DFT results

Crystal	Space group	System	Method	Remark	Result
Ti$_{2}$Ag	I4/mmm	after r2SCAN structural relaxation	r2SCAN+SOC	-	product of bulk resistivity and electron mean free path for current along a, with constant mean free path 17.8 ×10⁻¹⁶ Ω m²; resistivity–mean free path product for transport along c, constant-λ approximation 10.8 ×10⁻¹⁶ Ω m²; ρ$_{0λ}$ from the directionally averaged conductivity in the constant-mean-free-path approximation 14.6 ×10⁻¹⁶ Ω m²
one Mo atom on free-standing monolayer 1H-WS2 with O in place of one S of the upper face	-	-	r2SCAN+rVV10	this method missed its lab check	E$_{TS}$ (through-sheet penetration, free atom = 0) 2.30 eV; E$_{f}$ of the penetration transition state (μ_Mo = bulk Mo) 8.29 eV; energy change from an adatom on the pristine sheet to the transition state for crossing the sheet 3.11 eV